[perturbation theory (r2SCAN)] Cu2O3 in Fdd2, temperature: 900, bands: hse06, carriers: electrons, doping: 19: electronic permittivity, as AMSET was given it = 14.8
[perturbation theory (r2SCAN)] Ge2SeS in R3m, temperature: 600, bands: hse06, carriers: holes, doping: 19: electronic permittivity, as AMSET was given it = 13.6
[perturbation theory (r2SCAN)] chalcopyrite BeSiN₂ in I4̄2d, temperature: 300, bands: hse06, carriers: holes, doping: 19: electronic permittivity, as AMSET was given it = 4.3
[perturbation theory (r2SCAN)] gallium phosphide GaP in P4₂/mnm, temperature: 300, bands: hse06, carriers: holes, doping: 19: electronic permittivity, as AMSET was given it = 8.9
[perturbation theory (r2SCAN)] CdSb2I2 in R-3m, temperature: 900, bands: hse06, carriers: electrons, doping: 19: electronic permittivity, as AMSET was given it = 7.4
[perturbation theory (r2SCAN)] TaCu₃Po₄ in Fmm2: electronic permittivity, as AMSET was given it = 11.1
[perturbation theory (r2SCAN)] CdZnSb2 in P21/c: electronic permittivity, as AMSET was given it = 21.7
[perturbation theory (r2SCAN)] Li₃Zr₄Ni₄In₃Pb in R3m, temperature: 300, bands: hse06, carriers: electrons, doping: 19: electronic permittivity, as AMSET was given it = 22.3
[perturbation theory (r2SCAN)] YCuTe2 in P3m1, temperature: 900, bands: hse06, carriers: holes, doping: 19: electronic permittivity, as AMSET was given it = 10.6
[perturbation theory (r2SCAN)] Cu₂SiTe₃ in Pnma, temperature: 900, bands: hse06, carriers: holes, doping: 19: electronic permittivity, as AMSET was given it = 12.8
[perturbation theory (r2SCAN)] mercury telluride HgTe₆ in C2: electronic permittivity, as AMSET was given it = 24.4
[perturbation theory (r2SCAN)] AgScTe2 in P3m1, temperature: 900, bands: hse06, carriers: electrons, doping: 19: electronic permittivity, as AMSET was given it = 10.7